Computed values

With r2SCAN, we obtain for the H-H pair (Hᵢ–Hᵢ) in zinc-blende ZnS (charge 0) (remark: such values missed their lab check, which had only other elements) an initial-state Zn 2p BE shift vs. the perfect crystal (avg. of 4 atoms, 2.4 Å from defect center) of -0.02 eV, an initial-state S 2p BE shift vs. the perfect crystal (avg. of 6 atoms, 2.7 Å from defect center) of -0.06 eV and an initial-state Zn 2p BE shift vs. the perfect crystal (avg. of 6 atoms, 4.5 Å from defect center) of -0.01 eV.